| Crystal | Symmetry | Method | Heat of formation [eV per atom] |
|---|---|---|---|
| hexagonal Bi1 C2 Ge1 Ti4 | P-6m2 | r2SCAN meta-GGA | -0.8 |